Task: estimate the PBEsol ΔSCF on r2SCAN+rVV10 geometries result for a surface Ir atom (bonded to 9 Ir, and to Cl of the adsorbate; level with the adsorbate-free surface's top heavy atom; one of 6 alike) beside reacted SOCl2 (split into OS (on Ir) and 2 × Cl (on Ir)) on Ir(111) (clean surface) (surface concentration Γ = 0.98 nm⁻²) (remark: other products may be lower).
Answer: Fermi-referenced Ir 4f7/2 XPS binding energy calibrated to a single measured peak 60.46 eV and binding energy offset of the iridium 4f7/2 photoemission peak from the substrate's own peak -0.35 eV